## RuRh$_{8}$ in I4/mmm
anisotropic Eliashberg theory in r2SCAN results
T$_{c}$ (anisotropic Eliashberg, r2SCAN, any SOC correction included): 0.1 K

## ScPdIn in P$\bar{6}$2m
anisotropic Eliashberg theory in r2SCAN results
T$_{c}$ (anisotropic Eliashberg, r2SCAN, any SOC correction included): 0.5 K

## Sc$_{4}$TiN$_{5}$ in I4/mmm
anisotropic Eliashberg theory in r2SCAN results
T$_{c}$ (anisotropic Eliashberg, r2SCAN, any SOC correction included): 12.6 K

## Ca5Cu2 in C2/c
anisotropic Eliashberg theory in r2SCAN results
T$_{c}$ (anisotropic Eliashberg, r2SCAN, any SOC correction included): 0.0 K

## Al$_{5}$Si in P4/mmm, spin-orbit: if heavy
anisotropic Eliashberg theory in r2SCAN results
T$_{c}$ (anisotropic Eliashberg, r2SCAN, any SOC correction included): 9.8 K

## Sc$_{5}$ZrN$_{4}$ in C2/m
anisotropic Eliashberg theory in r2SCAN results
T$_{c}$ (anisotropic Eliashberg, r2SCAN, any SOC correction included): 0.0 K

## Ba$_{3}$ZnGa in Cmcm
anisotropic Eliashberg theory in r2SCAN results
T$_{c}$ (anisotropic Eliashberg, r2SCAN, any SOC correction included): 0.0 K

## Ca$_{2}$AgGa$_{3}$ in Cm
anisotropic Eliashberg theory in r2SCAN results
T$_{c}$ (anisotropic Eliashberg, r2SCAN, any SOC correction included): 0.4 K

## PdAl2 in Fm-3m
anisotropic Eliashberg theory in r2SCAN results
T$_{c}$ (anisotropic Eliashberg, r2SCAN, any SOC correction included): 0.4 K

## Sr$_{3}$AgZn in P2$_{1}$/m
anisotropic Eliashberg theory in r2SCAN results
T$_{c}$ (anisotropic Eliashberg, r2SCAN, any SOC correction included): 0.0 K

## Sr8AgN4 in R-3m
anisotropic Eliashberg theory in r2SCAN results
T$_{c}$ (anisotropic Eliashberg, r2SCAN, any SOC correction included): 0.0 K

## Sc4S3 in R-3m, spin-orbit: if heavy
anisotropic Eliashberg theory in r2SCAN results
T$_{c}$ (anisotropic Eliashberg, r2SCAN, any SOC correction included): 0.2 K

## β-ZrSi in Cmcm
anisotropic Eliashberg theory in r2SCAN results
T$_{c}$ (anisotropic Eliashberg, r2SCAN, any SOC correction included): 0.0 K

## AuCu3-type LaPd$_{3}$
anisotropic Eliashberg theory in r2SCAN results
T$_{c}$ (anisotropic Eliashberg, r2SCAN, any SOC correction included): 0.0 K

## Ag$_{3}$SiS$_{4}$ in Pmn2$_{1}$, spin-orbit: if heavy
anisotropic Eliashberg theory in r2SCAN results
T$_{c}$ (anisotropic Eliashberg, r2SCAN, any SOC correction included): 3.1 K

## Sc$_{2}$Ni$_{2}$Zn in Immm
anisotropic Eliashberg theory in r2SCAN results
T$_{c}$ (anisotropic Eliashberg, r2SCAN, any SOC correction included): 0.0 K

## Zr2Al3 in Fdd2
anisotropic Eliashberg theory in r2SCAN results
T$_{c}$ (anisotropic Eliashberg, r2SCAN, any SOC correction included): 0.0 K

## NaCl-type lanthanum monoxide
anisotropic Eliashberg theory in r2SCAN results
T$_{c}$ (anisotropic Eliashberg, r2SCAN, any SOC correction included): 12.6 K

## B2 AgZn
anisotropic Eliashberg theory in r2SCAN results
T$_{c}$ (anisotropic Eliashberg, r2SCAN, any SOC correction included): 0.2 K

## ScAg5 in C2/m, spin-orbit: if heavy
anisotropic Eliashberg theory in r2SCAN results
T$_{c}$ (anisotropic Eliashberg, r2SCAN, any SOC correction included): 0.0 K

## Ti$_{3}$Nb$_{2}$Ge$_{3}$ in P6$_{3}$/mcm
anisotropic Eliashberg theory in r2SCAN results
T$_{c}$ (anisotropic Eliashberg, r2SCAN, any SOC correction included): 0.6 K

## Ti2CN in P4/mmm
anisotropic Eliashberg theory in r2SCAN results
T$_{c}$ (anisotropic Eliashberg, r2SCAN, any SOC correction included): 3.6 K

## Ba$_{2}$Mg in I4/mmm
anisotropic Eliashberg theory in r2SCAN results
T$_{c}$ (anisotropic Eliashberg, r2SCAN, any SOC correction included): 0.0 K

## Ca in Im-3m
anisotropic Eliashberg theory in r2SCAN results
T$_{c}$ (anisotropic Eliashberg, r2SCAN, any SOC correction included): 0.0 K

## CaAlGe$_{2}$ in P$\bar{3}$m1
anisotropic Eliashberg theory in r2SCAN results
T$_{c}$ (anisotropic Eliashberg, r2SCAN, any SOC correction included): 0.0 K

## TiB in Pnma
anisotropic Eliashberg theory in r2SCAN results
T$_{c}$ (anisotropic Eliashberg, r2SCAN, any SOC correction included): 0.0 K

## Mg8In in C2/m, spin-orbit: if heavy
anisotropic Eliashberg theory in r2SCAN results
T$_{c}$ (anisotropic Eliashberg, r2SCAN, any SOC correction included): 0.0 K

## antiperovskite Sc$_{3}$InN in Pm$\bar{3}$m
anisotropic Eliashberg theory in r2SCAN results
T$_{c}$ (anisotropic Eliashberg, r2SCAN, any SOC correction included): 0.0 K

## ZrRhIn$_{5}$ in P4/mmm
anisotropic Eliashberg theory in r2SCAN results
T$_{c}$ (anisotropic Eliashberg, r2SCAN, any SOC correction included): 0.7 K

## TbPd2Cu3 in P6/mmm, no. 191
anisotropic Eliashberg theory in r2SCAN results
T$_{c}$ (anisotropic Eliashberg, r2SCAN, any SOC correction included): 0.0 K

## Al in Fm-3m
anisotropic Eliashberg theory in r2SCAN results
T$_{c}$ (anisotropic Eliashberg, r2SCAN, any SOC correction included): 0.4 K

## CaNi$_{5}$Si$_{2}$ in I4/mmm, spin-orbit: if heavy
anisotropic Eliashberg theory in r2SCAN results
T$_{c}$ (anisotropic Eliashberg, r2SCAN, any SOC correction included): 0.0 K